Computed values

We ran r²SCAN on the (010) surface of Mg2InGa4 [Imm2] and found that its γ_surf is 0.68 J m-2.

When a (011) slab of monoclinic Hg2O4W [Pc] is calculated with r²SCAN, the γ_surf is 0.59 J m-2.

We ran r²SCAN on a (01-13) slab of trigonal FK2 [P-3m1] and found that its γ_surf is 0.18 J m-2.

When a (101) slab of tetragonal ordered PtSe0.25S0.75 [P-42m] is calculated with r²SCAN, the γ_surf is 1.05 J m-2.

When a (001) slab of orthorhombic Au2LuS4Sc [Pmc21] is calculated with r²SCAN, the γ_surf is 0.42 J m-2.

We ran r²SCAN on a (01-12) slab of rhombohedral SbSn4 [R-3m] and found that its γ_surf is 0.45 J m-2.

We ran r2SCAN+rVV10 on a (201) slab of monoclinic Ca4F6O2 [C2/m] and found that its γ_surf is 0.73 J m-2.

We ran r²SCAN on the (11-24) surface of LaPdAs [P63/mmc] and found that its γ_surf is 1.03 J m-2.